First-principles data

compound; symmetry; system; theory; remark; result
monoclinic RuAsTe; #14; -; r2SCAN+rVV10; -; ΔEf -0.49 eV per atom
Co2ZrSn; P4/mmm; (102) surface, slab: large; r²SCAN; -; "E_ads(C) from r2SCAN 1.838 eV; r²SCAN adsorption energy of CH3 -0.50 eV; E_ads(C) − E_ads(CH3) (r²SCAN) 2.34 eV"
trigonal NiTi5Nb18O36 (nickel titanium niobium oxide); #143; -; r2SCAN+U; -; calculated band gap 0.17 eV
hexagonal Gd-Al compound GdAl3; #194; -; r²SCAN; -; "largest atomic magnetic moment 7.15 μ_B; magnetization 0.00 T; abs((N_↑ − N_↓)/(N_↑ + N_↓)) at EF 0.00 %; energy change from FM to the most stable non-FM ordering -24 meV per magnetic atom"
triclinic Sn8Ge15ReO48; #1; -; r²SCAN; the magnetic order is undecided; "largest atomic magnetic moment 0.44 μ_B; magnetization 0.01 T; energy change from FM to the most stable non-FM ordering 0.0 meV per magnetic atom"
monoclinic La-Rh-Pt compound La6Rh3Pt; #11; -; r²SCAN; -; compression modulus 50 GPa
MAX-phase GaTi2C; -; He interstitial defect (He_{i}); r²SCAN; -; "binding energy of a single interstitial He atom -2.33 eV; relaxation volume Ω_rel of an interstitial helium atom 5.5 Å3; net spin moment change of the simulation cell after inserting one helium atom 0.00 μ_B"
tetragonal Ba2ZnN2 (barium zinc nitride); #139; -; HSE; -; "calculated minimum direct energy gap 1.28 eV; calculated Eg (with SOC) 1.17 eV"